Calculated properties

thermal ALD of Cu on Cu(111) from Cu(hfac)(cod), then O2, then NH3, doses: 10 Pa for 2 s then 100 Pa for 10 s then 100 Pa for 10 s, with 5 s purges, cod: 1,5-cyclooctadiene, hfac: hexafluoroacetylacetonate by a mean-field microkinetic model on rev-vdW-DF2 (worse than guessing on published processes) (remark: this model missed its lab check; the precursor already loosens a ligand as it lands; the model has no sink for the precursor's carbon, so any that stays limits growth; saturation is unsure, as dense layers rebuild the surface; no growth of Cu; that may be false, as this functional puts deposition too far uphill; not yet steady) => net Cu growth per cycle (300 °C) 0.014 atoms/nm²
uncovered (0001) face of ruthenium, band of the symmetric Ru-N stretch of N bonded to C and three Ru (mixed with the motion of the slab's own bonds; one mode per cell) at the reacting site after the step NMe2* → NMe* + CH3* (earlier: NMe2 is adsorbed alone), supercell cross-section 1.0 nm² by rev-vdW-DF2 (remark: the product may have lower forms) => mean length of the stretching bonds 2.018 Å
single Ti atom adsorbed on the Rh(111) surface at a biaxial tensile strain of 3% by DFT-PBEsol (remark: not checked against measurements) => hopping diffusion barrier in the easiest direction 0.312 eV
a-In-Ga-Zn-O (In:Ga:Zn = 1:4:1) containing an H_i defect, simulation cell of 174 atoms, sample ID 1 by HISS + transition-state theory with r2SCAN prefactors (remark: a learned potential made the glass; the activation energy is too high, to judge by measurements) => log10 of the diffusivity's Arrhenius prefactor in cm²/s (charge +1, 100 to 400 °C) -0.9
α-Ga2O3 in R-3c, Cl on O's site, charge +1, no free-carrier scattering, 1e20 defects/cm³ by PBEsol (partly with r2SCAN force constants) + T-matrix and Boltzmann transport (remark: the same calculation in r2SCAN missed its lab check on dopants that give free carriers; the defect's scattering is probably a little low) => mean phonon-defect scattering rate (1.5 THz) 1.1 ns⁻¹, mean phonon-defect scattering rate (2 THz) 4.1 ns⁻¹, mean phonon-defect scattering rate (3 THz) 65 ns⁻¹, mean phonon-defect scattering rate (4 THz) 75 ns⁻¹, mean phonon-defect scattering rate (6 THz) 75 ns⁻¹, mean phonon-defect scattering rate (8 THz) 110 ns⁻¹
4H-carborundum, vanadium replacing Si neighboring H at an interstitial site, ground-state structure at each charge state q by DD-r2SCAN (remark: not checked against measurements) => relaxation volume (charge +1, Fermi level at the valence band top) 7.2 Å³, relaxation volume (charge +1, Fermi level at the conduction band bottom) 7.7 Å³, slope of the formation energy with tensile biaxial strain in the (001) plane (charge +1, Fermi level at the valence band top) -268 meV/%, slope of the formation energy with tensile strain under uniaxial stress along [100] (charge +1, Fermi level at the valence band top, minimum over orientations) -111 meV/%, slope of the formation energy with tensile strain under uniaxial stress along [100] (charge +1, Fermi level at the valence band top, maximum over orientations) -104 meV/%
uncovered (0001) face of cobalt, C atom (bonded to O and 2 C, and to Co of the surface) of intact adsorbed acetone, at a coverage of 1.19/nm² by RPBE ΔSCF on r2SCAN+rVV10 geometries (remark: not checked against measurements) => core-level C 1s binding-energy shift (relative to C bonded to O and 2 C in gaseous acetone, after adding the adsorbate-free surface's work function) -3.67 eV
the fourth transition state in the aqueous cleavage of the Si-N bond of Si(NHSiH3)F2-NHSiH3 (a cluster model of silicon nitride) by HF, 3 further explicit waters, etchant at 1 mol/L, associative path; at this point: Si-N breaks by B3LYP-D4/C-PCM => Si-N distance (bond to the leaving group) 2.825 Å, magnitude of the imaginary frequency 84 cm-1
α-AlF3(01-12) with one extra AlF3 formula unit, reaction Al(OiPr)2* + F* → AlF(OiPr)2(g) at the added Al atom (originally bonded to 5 F), 1.92 nm^2 surface supercell by HSE06-D3(BJ)//r2SCAN+rVV10 (remark: not checked against measurements) => desorption energy of the etch product 4.35 eV
hafnium zirconate in Pc, N replacing O neighboring W replacing Hf, polar orthorhombic phase, Hf and Zr in alternate (001) planes, charge 0, spin 1/2, on the O site with 2 Hf and 1 Zr at a mean 2.11 Å, about C1 symmetry, nucleus: Hf with 7 O at 2.02 to 2.31 Å, 3.77 Å from the atom with the most spin by r2SCAN on HSE06 geometries => net spin on the atom (in its Voronoi cell) 0.004 electrons
a single Co adatom at a close-packed step of Pt(100) by transition-state theory on PBEsol with r2SCAN+rVV10's prefactor (remark: the same calculation in r2SCAN+rVV10 missed its lab check on barriers) => rate per path of hopping on the terrace (25 °C) 1.9e-07 s⁻¹, rate per path of hopping on the terrace (100 °C) 0.0015 s⁻¹, rate per path of hopping on the terrace (250 °C) 41 s⁻¹, rate per path of hopping on the terrace (400 °C) 12000 s⁻¹
Ta2O5 (amorphous, 4.7 surface OH per nm²), C atom (in C9H21O3Ti; bonded to 3 H and C; one of 6 alike) of the adsorbed product of the step O-H* + Ti(OiPr)4 → O-Ti(OiPr)3* + iPrOH, at a coverage of 0.79/nm² by PBEsol ΔSCF on r2SCAN+rVV10 geometries (remark: not checked against measurements; one small patch, and a learned potential made the glass; the surface is metastable, as it has a lower form; the product may have lower forms) => core-level C 1s binding-energy shift (relative to C bonded to 3 H and C in gaseous Ti(OiPr)4) -0.71 eV
bare (110) surface of RuO2, ordered monolayer of the sulfonic acid C12H26O3S (R-SO3H → RSO3* + H*, R = dodecyl, H* on a surface anion), grafting density 2.55 molecules/nm², 1 per simulation cell by rev-vdW-DF2 (remark: r2SCAN+rVV10's magnetism here may be an artefact; without spin, though the layer may be magnetic) => number of gauche bonds in the tails 0 per cell, mean number of bonds to the surface 2 per molecule, mean bond length from the molecule's O to the surface's Ru 2.14 Å
GaAlSb2 in P-4m2, I on Sb's site, an ordered alloy by r2SCAN+rVV10 with HSE06 band edges (remark: spin-orbit coupling matters here, and is left out) => transition level above valence band (+2/0) 0.88 eV, transition level below conduction band (+2/0) 0.21 eV
first-formed intermediate of Si-Si bond scission in SiF3-SiH2SiH3 (cluster model of silicon) by OH⁻ in aqueous solution, 3 further explicit waters, etchant at 1 mol/L, associative path; at this point: adduct by B3LYP-D4/C-PCM => Si-Si distance (bond to the leaving group) 2.341 Å, Si-O distance (new bond) 1.860 Å, angle between the new bond and the bond to the leaving group 90 degrees
(101)-oriented alpha-cristobalite SiO2 with a silanol number of 4.9 OH/nm2 (all single silanols), reaction O-BMe2* + NH3 → O-BMe(NH2)* + CH4 (co-reactant's ligand exchange; following O-H* + BMe3 → O-BMe2* + CH4; the grafted B is bonded to one O of the surface), slab area 1.63 nm² per cell by RPBE//r2SCAN+rVV10 (remark: not checked against measurements) => adsorption energy before reaction (negative if bound) -0.52 eV, reaction energy (from the separated reactants to the separated products) -1.27 eV, reaction energy (from the separated reactants to the separated products, at the best site found) -1.31 eV, reaction energy (from the separated reactants to the adsorbed products, before desorption) -1.16 eV, desorption energy of the gaseous product -0.10 eV
m-hafnium(IV) oxide, N replacing O neighboring Ti replacing Hf, charge +3, on the O site with 3 Hf at 2.04 to 2.14 Å, atom: N with 2 O at 1.44 to 1.46 Å, 1 Ti at 1.99 Å and 2 Hf at 2.47 to 2.81 Å, part of the defect by HSE06 ΔSCF on r2SCAN geometries (remark: such values missed their lab check) => core-level N 1s binding-energy shift (relative to N on O's site at charge -1) 6.81 eV
amorphous In-Zn oxide (In:Zn = 1:5), Zn atom (bonded to 4 O; 3.94 Å from the defect) at interstitial H (charge +1; as a hydroxyl; nearest metals In at 2.5 Å, Zn at 2.5 Å, Zn at 2.6 Å, Zn at 2.8 Å and Zn at 2.8 Å) by LAK on r2SCAN geometries (remark: such values missed their lab check; a learned potential made the glass; includes a lasting rearrangement of the glass) => quadrupole coupling C_Q of ⁶⁷Zn 34.4 MHz
a-In-W-Zn-O (In:W:Zn = 3:1:2) containing an H_i defect, 155-atom supercell, sample 4, EF at the CBM, referenced to ½H2 by DFT-HSE06 (remark: a learned potential made the glass; the activation energy is too high, to judge by measurements on In-Ga-Zn oxides) => lowest formation energy plus long-range migration barrier (charge +1) 0.58 eV
Si dangling bond back-bonded to three C atoms near the interface of SiO2 on the polar faces of 4H-SiC (model 3), 0.6 Å into the 4H-SiC from interface 1, the Si face, (0001), of 4H-SiC against SiO2, total charge 0, reaction: Si• + HCl → Si-Cl + H by LC-ωPBE + transition-state theory with a kT/h prefactor (remark: one path at one site in one model; the released atom ends up bonded, not free; not checked against measurements) => log10 of the zero-point-corrected forward rate per second (at 125 °C) 5.3, log10 of the zero-point-corrected forward rate per second (at 400 °C) 8.6, log10 of the zero-point-corrected reverse rate per second (at 125 °C) -28.9, log10 of the zero-point-corrected reverse rate per second (at 400 °C) -11.6
gas-phase dissociative ionization e⁻ + SnCl3(SMe) → SnCl2(SMe)⁺ + Cl + 2 e⁻ by CCSD(T)//ωB97X-D3(BJ) (remark: not checked against measurements) => thermochemical threshold energy at 0 K 11.45 eV
adsorbate-free hexagonal La2O3(0001), O atom (in C5H7O2; bonded to C, and to 3 La of the surface) of reacted acetylacetone (enol) (split into C5H7O2 (on La) and H (on O)), at a coverage of 0.83/nm² by HSE06 ΔSCF on r2SCAN+rVV10 geometries (remark: not checked against measurements; other products may be lower; a little less sure, as it converged slowly) => core-level O 1s binding-energy shift (relative to O bonded to C in gaseous Hacac) -1.08 eV
gaseous SrCl, name: strontium monochloride by binary-encounter-Bethe (BEB) theory on G0W0 levels//ωB97X-D3(BJ) (remark: not checked against measurements) => total electron-impact ionization cross section at 8 eV 1.40 Å², total electron-impact ionization cross section at 10 eV 2.35 Å², total electron-impact ionization cross section at 12 eV 3.60 Å², total electron-impact ionization cross section at 15 eV 5.39 Å², total electron-impact ionization cross section at 20 eV 7.28 Å², total electron-impact ionization cross section at 30 eV 8.94 Å²
hexagonal gallium mononitride, Ca replacing Ga neighboring Li replacing Ga, charge -2, spin 1/2, about Cs symmetry, nucleus: Ga with 4 N at 1.94 to 1.96 Å, 3.35 Å from the atom with the most spin by DFT-HSE06 => quadrupole coupling eQVzz/h of ⁶⁹Ga 5.03 MHz, field-gradient asymmetry η 0.77, net spin on the atom (in its Voronoi cell) -0.001 electrons, net p spin on the atom (in its PAW sphere) -0.001 electrons
short-circuited metal-insulator-metal stack (metal: Ir(111), insulator: wurtzite Al0.86Sc0.14N(0001)), thickness 8 cation planes, zigzag-chain ordered alloy (minority cation), fcc Ir electrodes strained to the film's lattice, abrupt monodomain model, evaluated at the interface P points away from by r2SCAN+rVV10 (remark: not checked against measurements) => distance from the film's outermost cations to the electrode's first plane 2.61 Å, buckling of the electrode's first plane 0.30 Å, Bader charge of the nearer half of the electrode 1.62 e/nm², mean Bader charge of the film's outermost N -1.94 e, greatest height of the film's N beyond its outermost cations 0.54 Å
reaction Me-amd* → CH3NC(CH3)NCH2* + H* on Ni/Si-terminated NiSi(010) (axes b < a < c), Me-amd: N,N'-dimethylacetamidinate by rev-vdW-DF2 (remark: the barrier may be too low, as DFT didn't follow the whole path) => C-H distance in the transition state (breaking bond) 1.64 Å, magnitude of the transition state's imaginary frequency (rigid slab) 449 cm-1, net Bader charge on the adsorbate in the transition state -1.78 e, zero-point correction to the forward barrier -0.20 eV
monoclinic ZrO2 in P21/c, Ir on Zr's site, net spin 1 μB at charge -2 and 0 μB at charge -3 by HISS (remark: one charge is never the lowest (negative U); such values missed their lab check) => relaxation energy (charge -2, from the geometry of charge -3) 0.97 eV, Huang Rhys factor (charge -2, from the geometry of charge -3) 32, effective phonon energy (charge -2, along the -2/-3 configuration coordinate) 24 meV, relaxation energy (charge -3, from the geometry of charge -2) 1.09 eV, Huang Rhys factor (charge -3, from the geometry of charge -2) 31, effective phonon energy (charge -3, along the -2/-3 configuration coordinate) 29 meV
amorphous InGaZnO4, In atom (with a share of the trapped electrons; neighbours O at 2.16, 2.17, 2.24, 2.26 and 2.57 Å; nearest metal In at 2.80 Å; 1.91 Å from the defect) at an O vacancy with one H 2.3 Å away (charge -1; as H on metal; the missing O was bonded to 3 In and 1 Ga; the metals nearest to the vacant site are In at 1.9 Å, In at 1.9 Å, Ga at 2.1 Å, In at 2.6 Å and Ga at 3.6 Å) by HSE06 ΔSCF on r2SCAN geometries (remark: not checked against measurements; a learned potential made the glass; it may ionize in a larger cell; metals trap two of the electrons, and in HSE06 such forms are almost never as stable as charge +1; without the cell's charged background, about 0.2 eV higher per unit of positive charge) => core-level In 3d binding-energy shift (relative to its element's mean in the defect-free film) -0.60 eV
extra O atom at an interstitial site near the amorphous HfO2/amorphous InGaZn4O7 interface, d = 4.0 Å from interface 2 into a-InGaZn4O7, bonding: 1 O (q = +2), 4 Zn (q = -2), EF = VBM of a-InGaZn4O7, reference: molecular O2 by HISS (remark: one site in one model; not converged with the cell's size; not checked against measurements) => formation energy (charge +2) -2.12 eV, formation energy (charge +1) -0.66 eV
TaSi2 in P6222, Cl migration by the interstitial mechanism, at the highest saddle for diffusion in three dimensions, Cl next to 5 Ta and 6 Si, host Si displaced off the lattice sites by DFT-r2SCAN (remark: rough, from a coarse k-mesh) => relaxation volume 23.0 Å³
AlN(10-10) with 1 ML of NH2 on Al and 1 ML of H on N (1 ML = one per top-layer atom of that element), Al atom (bonded to 2 C and Cl, and to N of the surface) of intact adsorbed AlMe2Cl, at a coverage of 1.08/nm² by r2SCAN+rVV10 => shortest bond length Al-C 1.95 Å, longest bond length Al-C 1.97 Å, bond length Al-Cl 2.22 Å, bond length Al-N (to the surface) 1.97 Å, height above the adsorbate-free surface's top heavy atom 1.7 Å
substitutional Zr at a lattice site 4.0 Å below the ferromagnetic Ni(111) surface by RPBE on rescaled rev-vdW-DF2 geometries (remark: the same calculation in rev-vdW-DF2 missed its lab check on pure metals) => substitution energy (Zr taken from solid Zr, Ni returned to ferromagnetic solid Ni) -0.81 eV